Calculated properties

Fe7Ni [P-6m2] | r2SCAN+rVV10 | density of states within about 0.2 eV of the Fermi energy 0.971 states/eV per atom | near-EF spin polarization -73.78 % | highest spin magnetic moment among all atomic sites 2.622 μ_B
tr3-calcium disilicide, +2.4% biaxial strain parallel to (0001), zero out-of-plane strain | GGA-PBE | density of states within about 0.2 eV of the Fermi energy 0.237 states/eV per atom | Fermi velocity averaged over the Fermi surface 4.125 10⁵ m/s | strain-induced change in total energy 12.66 meV/atom | mean in-plane stress σ∥ (positive = tensile) 3.557 GPa
Ag-Al compound AgAl3 [No. 221] | PBE+D3(BJ) | density of states within about 0.2 eV of the Fermi energy 0.348 states/eV per atom | Fermi velocity averaged over the Fermi surface 12.93 10⁵ m/s
tantalum tungsten sulfide (TaWS4) [No. 187] | optB88-vdW | density of states within about 0.2 eV of the Fermi energy 0.403 states/eV per atom
ordered Ta0.25Nb0.75P [No. 166] | r²SCAN | density of states within about 0.2 eV of the Fermi energy 0.722 states/eV per atom
ordered Ge0.1Sn0.9 [No. 160] | DFT-LDA | density of states within about 0.2 eV of the Fermi energy 0.082 states/eV per atom
Al-Sn compound AlSn [No. 221] | GGA-PBE | density of states within about 0.2 eV of the Fermi energy 0.518 states/eV per atom
Rb-Bi-Pb compound Rb2BiPb3 [No. 166], in the unit cell of K2BiPb3 | GGA-PBE (remark: doubtful) | density of states within about 0.2 eV of the Fermi energy 0.499 states/eV per atom